First-principles data

formula & space group & case & method & remark & result \\
\hline
Sr4Ir3PtSi4 & I-42m & - & DFT-r2SCAN & - & computed band gap E_g 0.00 eV \\
scheelite-type BaMoO4 & I41/a & Rh substituting for Mo, 1 in 4 & DFT-PBEsol & - & substitution energy 8.16 eV \\
Li2HfBr6 (lithium hafnium bromide) & #162 & two-dimensional (2D) nanosheet, number of layers: 2 & HSE06+D3 & - & ionization energy 8.08 eV \\
TiVAs (titanium vanadium arsenide) & #129 & (100) face, film thickness 5.3 Å & DFT-PBEsol & - & surface energy σ 2.26 J m⁻² \\
PbFe2Sr2BaO9 & #164 & - & DFT-PBEsol & - & ΔE_f -1.92 eV per atom \\
Ti3IrO (titanium iridium oxide) & #63 & Mn_Ir, sublattice concentration 1/6 & DFT-r2SCAN & - & cell parameter a 2.997 Å; lattice parameter b 10.80 Å; c 8.222 Å; mean distance between the dopant and its 8 nearest neighbours 2.570 Å; volumetric strain based on volume per atom -0.862 % \\
ordered HfS1.6Se0.4 & #12 & two-dimensional (2D) nanosheet, number of layers: 2 & r²SCAN+D3(BJ) & - & ⟨d_NN⟩ 2.552 Å; vertical height h between the lowest and highest atoms 9.209 Å; mean spacing of neighbouring layers 5.993 Å \\
VMoAs4 (vanadium molybdenum arsenide) & #8 & - & HSE12s & - & computed band gap E_g 0.00 eV \\
ordered In0.875Ga0.125P0.5As0.5 & #25 & O_i×, 32-atom supercell & DFT-HSE06 & - & computed largest gap near E_F 0.976 eV; computed HOMO-LUMO energy gap ΔE_HL 0.976 eV \\
Mo2WSe3Te3 & #8 & two-dimensional (2D) nanosheet, layer count 1 & vdW-DF-cx & doubtful & CBM depth below vacuum 3.57 eV \\
Mg2CaP2O8 & #147 & (10-11) face, film thickness 11.5 Å & AM05 & doubtful: it includes the strain energy of another functional's geometry & surface energy σ 0.57 J m⁻² \\
ordered In0.5Ga0.375Al0.125Se & #111 & - & DFT (LDA) & - & N(E) within ~0.4 eV of E_F 0.148 states/eV per atom \\
ordered Ge1.5Si3.5C & #8 & B_C (next to 2 Ge and 2 Si), sublattice concentration 1/6 & r²SCAN+SOC & doubtful: it includes the strain energy of another functional's geometry & substitution energy -0.52 eV \\
RuCaAsF & #129 & (100) face, film thickness 4.0 Å & rev-vdW-DF2 & doubtful: it includes the strain energy of another functional's geometry & surface energy σ 1.29 J m⁻² \\
intermetallic InAg & #51 & - & DFT-HSE06 & - & N(E) within ~0.4 eV of E_F 0.247 states/eV per atom; mixing enthalpy (reference states: Ag and In, both in space group P63/mmc) -36.22 meV/atom \\
Na2LiLu3Rh3Sb3 & Imm2 & - & TASK & - & effective mass of electrons 0.28 m0 \\